First-principles data

Q: What does PET-OMat-S (machine-learned potential) give for CaHfAu₂ in P4/mmm, no. 123?
A: The min. optical phonon freq. at Γ (imag. as negative) is 57.53 cm^-1.

Task: estimate the DFT (PBEsol) result for Co2HfSi2 in I4/mmm (+1% biaxial strain in the (110) plane).
Answer: min. optical phonon freq. at Γ (imag. as negative) 133.8 cm^-1

Q: What does DFT (PBEsol) give for In₂Al₂SbAs₃ in P4̄m2, no. 115 (ε_[001] = -0.75%, uniaxial)?
A: The min. optical phonon freq. at Γ (imag. as negative) is 34.46 cm^-1.

Q: What does DFT (PBEsol) give for AgCuAl6 in P4/mmm?
A: The min. optical phonon freq. at Γ (imag. as negative) is 79.73 cm^-1.

Task: estimate the r2SCAN+D3(BJ) result for Mo3SSe4Te in Cm (-2.4% biaxial strain in the (100) plane).
Answer: min. optical phonon freq. at Γ (imag. as negative) 87.42 cm^-1

Q: What does r2SCAN meta-GGA give for La₃CoSn in Pm3̄m, no. 221 (biaxial ε_∥ = +0.8%, (111) plane)?
A: The min. optical phonon freq. at Γ (imag. as negative) is 59.42 cm^-1.

Q: What does DFT (PBEsol) give for InAl₃B₂As₆ in P3m1, no. 156?
A: The min. optical phonon freq. at Γ (imag. as negative) is 35.79 cm^-1.

Task: estimate the MACE-MPA-0 (machine-learned potential) result for NiMo3Se8 in R-3.
Answer: min. optical phonon freq. at Γ (imag. as negative) 17.91 cm^-1

Task: estimate the r2SCAN+D3(BJ) result for AlBr₂I in P1̄, no. 2 (P = 2 GPa).
Answer: min. optical phonon freq. at Γ (imag. as negative) 41.51 cm^-1

Q: What does PET-OMAD-S (machine-learned potential) give for Si₂S₃O in C2, no. 5 (biaxial ε_∥ = +3%, (010) plane)?
A: The min. optical phonon freq. at Γ (imag. as negative) is 104.6 cm^-1.

Task: estimate the HSE06 hybrid DFT result for Ga₄PAs₂Sb in I4̄, no. 82 (ε_[110] = -2%, uniaxial).
Answer: min. optical phonon freq. at Γ (imag. as negative) 78.30 cm^-1

Q: What does MACE-MPA-0 (machine-learned potential) give for Sc₃GaN in P6₃/mmc, no. 194?
A: The min. optical phonon freq. at Γ (imag. as negative) is 68.13 cm^-1.

Q: What does r2SCAN+D4 give for BaAl₂Se₄ in Ama2, no. 40?
A: The min. optical phonon freq. at Γ (imag. as negative) is -40.87 cm^-1, the ⟨ε_∞⟩ is 4.806 and the direction-averaged n(0) is 2.192.

Task: estimate the r2SCAN meta-GGA result for K₂TlCl₃ in Immm, no. 71 (biaxial ε_∥ = +1%, (100) plane).
Answer: min. optical phonon freq. at Γ (imag. as negative) 45.35 cm^-1

Task: estimate the rev-vdW-DF2 result for LiAg₃ in Pm3̄m, no. 221 (with the lattice vectors of PtAg₃).
Answer: min. optical phonon freq. at Γ (imag. as negative) 101.0 cm^-1

Task: estimate the HSE06 hybrid DFT result for MnIr2 in Cmmm.
Answer: min. optical phonon freq. at Γ (imag. as negative) 98.14 cm^-1